Computed values

RhIn0.733Ga0.267 (Pm-3m), configurationally random alloy by r²SCAN -> enthalpy of formation -0.5 eV per atom
Bi4SnTe7 (P-3m1) by r²SCAN+rVV10 -> enthalpy of formation -0.3 eV per atom; vs measured: formation enthalpy -255.8 kJ/mol (298 K, EMF)
Sr2GeN2 (P42/mbc) by r²SCAN -> enthalpy of formation -0.8 eV per atom
WTeSe (P6_3/mmc), configurationally random alloy by r²SCAN+rVV10 -> enthalpy of formation -0.3 eV per atom
Ag2CuPSe4 (I-4) by r²SCAN -> enthalpy of formation -0.2 eV per atom
CdIn4SSb4 (R3m) by r²SCAN+rVV10 -> enthalpy of formation -0.3 eV per atom
GaInO6Zn3 (R3m) by r²SCAN -> enthalpy of formation -1.8 eV per atom
cubic perovskite strontium cobaltite by r²SCAN -> enthalpy of formation -1.9 eV per atom
Y0.233Ba0.767Si (Cmcm), configurationally random alloy by r²SCAN -> enthalpy of formation -0.5 eV per atom
CuFeLaMgO6 (Pc) by r²SCAN -> enthalpy of formation -2.1 eV per atom
As2Cr3O2Sr2 (I4/mmm) by r²SCAN -> enthalpy of formation -1.6 eV per atom
TaIr0.75Co2.25 (Pm-3m), configurationally random alloy by r²SCAN -> enthalpy of formation -0.2 eV per atom
chalcopyrite CaGeN2 by r²SCAN -> enthalpy of formation -0.8 eV per atom
ZrFeSi (Pnma) by r²SCAN -> enthalpy of formation -0.7 eV per atom
BiS2Sc4 (Cmcm) by r²SCAN -> enthalpy of formation -1.5 eV per atom
NiTi0.5Mn0.5O3 (R-3), random alloy by r²SCAN+U -> enthalpy of formation -2.1 eV per atom